Simulation summary

With rev-vdW-DF2//r2SCAN+rVV10, we obtain for the ligand transfer O* + SiF4 → O-SiF3* + F*, which hands F to a top Ga atom (originally bonded to 3 O) on adsorbate-free β-Ga$_{2}$O$_{3}$(010) (1.37 nm² cell) (remark: not checked against measurements; a higher saddle may lie on the way; the saddle covers only a later part of the step; the saddle covers only part of the step; the surface is metastable, as it has a lower form) an energy barrier for the back reaction of 0.29 eV.
Calculations on V_O near the Si$_{4}$O$_{5}$N$_{2}$/Si(001) interface (0.3 Å into the amorphous Si4O5N2 from interface 1, total charge 0, reaction: Si-Si + H2O → Si-OH + H-Si) with r²SCAN (remark: one path at one site in one model; an end point may not be fully relaxed; more than one step, with one saddle converged; the path dips below its end; not checked against measurements) yield a barrier height for the reverse reaction of 0.85 eV.
Calculations on the etch step *TiF2 + HF(g) → *TiF2-F + H (on 1 O) (HF splitting its H-F bond; once the site has reacted with 2 HF) on bare tetragonal SrTiO3(001), TiO2-ended (1.21 nm² cell) with r2SCAN+rVV10 (remark: not checked against measurements; a barrierless path may exist; a lower path may exist; other bonds change too; the product isn't quite the equation's; the reference surface relaxed to a lower form) yield an energy barrier for the back reaction of 1.53 eV.
Calculations on regular O atom near the a-Al$_{2}$O$_{3}$/a-InGaZn$_{4}$O$_{7}$ interface (6.7 Å into the amorphous InGaZn4O7 from interface 2, total charge +1, reaction: O-H → H on another O, sought towards the channel's middle) with r²SCAN (remark: one path at one site in one model; the products have a lower arrangement; not checked against measurements) yield a barrier height for the reverse reaction of 0.59 eV and a reaction energy of 0.29 eV.